Computed values

DD-PBE0 on HSE06 geometries predicts that interstitial Co in monoclinic HfO2 (P21/c) (charge +1, spin 1, about Ci symmetry, nucleus: Hf with 7 O at 2.03 to 2.27 Å, 4.7 Å from the atom with the most spin, mean of 2 alike) (remark: hardly checked against measurements for such a metal; the isotropic part lacks core polarization) has a Hf-177 isotropic HFCC of 1.30 MHz and a dipolar ¹⁷⁷Hf hyperfine coupling constant T (A∥ = a_iso + 2T) of 0.17 MHz.
ωB97X-D3(BJ) predicts that gaseous CoOF⁻ (quartet, anion of: fluorooxocobalt) has a r(Co-O) of 1.654 angstrom, a r(Co-F) of 1.823 angstrom and a F–Co–O valence angle of 180 °.
r2SCAN+rVV10 predicts that a free-standing (-101) film of 12 cation layers cut from monoclinic (P21/c) Hf0.5Zr0.5O2 (Hf and Zr in alternate planes, bare) (remark: not checked against measurements; the k-mesh can miss a band edge) has a bulk-referenced electron affinity (average of the two surfaces) of 2.62 eV.
r2SCAN+rVV10//rev-vdW-DF2 predicts that the reaction SiH2OC(CH3)(CHC(CH3)(O))* → acac* + SiH2* on Si-terminated CoSi2(111) (acac: acetylacetonate) (remark: the same calculation in rev-vdW-DF2 missed its lab check) has an activation barrier relative to the adsorbed reactant of 1.02 eV.
DFT (r2SCAN) predicts that a Ga atom (bonded to 4 O; 3.18 Å from the defect) at interstitial H (charge +1; as a hydroxyl; nearest metals Zn at 2.6 Å, Ga at 2.7 Å, In at 2.7 Å, Zn at 2.7 Å and Zn at 2.8 Å) in amorphous InGaZnO4 (cooled at 270 K/ps) (remark: not checked against measurements; a learned potential made the glass; without the cell's charged background, about 0.2 eV higher per unit of positive charge; with the core hole its sign may differ) has an initial-state Ga 1s binding energy relative to the average for gallium in the defect-free film of 0.05 eV and an initial-state contribution to the Ga 1s binding energy shift, referenced to the same atom with no defect present of 0.18 eV.
scalar-relativistic r2SCAN gives a free pair of neutral neon and xenon atoms (lowest-lying state found, taken as positive with the positive pole at Xe) a μ(R = 0.5 Å) of -0.14 D, a μ(R = 0.6 Å) of 4.11 D, a μ(R = 0.7 Å) of 4.67 D, a μ(R = 0.8 Å) of 2.24 D, a μ(R = 0.9 Å) of 0.30 D and a μ(R = 1 Å) of -0.82 D.
HISS + one-dimensional multiphonon theory with HSE06 coupling gives Te on O's site in β-Ga2O3 (C2/m) (on the O site with 3 Ga neighbours at a mean 1.91 Å, net spin 0 μB at charge +2 and 1 μB at charge +1) (remark: a lower electronic state was found; one charge is never the lowest (negative U); one vibration describes it poorly; from an extrapolated curve; other routes probably dominate; such values missed their lab check badly, and real capture can be far faster) an electron capture cross section by direct multiphonon emission at 300 K for the defect in charge state +2 of 1.3e-15 cm².
ωB97M-V//ωB97X-D3(BJ) predicts that the gas-phase dissociative ionization e⁻ + RhCp(N2) → RhCp + N2⁺ + 2 e⁻ (remark: not checked against measurements; a ground state's spin is unsure) has a thermodynamic threshold energy at 0 K of 16.59 eV.